Calculated properties

substitutional Ge on the Ru site in amorphous Ru46W28N26, sample mean, one value per site | r²SCAN (remark: not checked against measurements; a learned potential made the glass; only 1 site gave a value; sites were chosen for an easy hop of the host's atom) | energy barrier for hopping into an adjacent Ru vacancy 0.12 eV | activation energy of the vacancy hop relative to that of Ru itself (difference in barriers minus vacancy binding) -0.83 eV
substitutional Sb on the Ru site in amorphous Ru50Ti50, sample mean, one value per site | PBEsol on r²SCAN geometries (remark: not checked against measurements; a learned potential made the glass; some hops end in hardly any well; sites were chosen for an easy hop of the host's atom) | energy barrier for hopping into an adjacent Ru vacancy 0.42 eV
substitutional P on the Ru site in amorphous Ru80P20, sample mean, one value per site | r²SCAN (remark: not checked against measurements; a learned potential made the glass; some hops end in hardly any well; sites were chosen for an easy hop of the host's atom) | energy barrier for hopping into an adjacent Ru vacancy 0.63 eV
substitutional Ga on the Ru site in amorphous Ru80P20, sample mean, one value per site | RPBE on r²SCAN geometries (remark: not checked against measurements; a learned potential made the glass; some hops end in hardly any well; sites were chosen for an easy hop of the host's atom) | energy barrier for hopping into an adjacent Ru vacancy 0.34 eV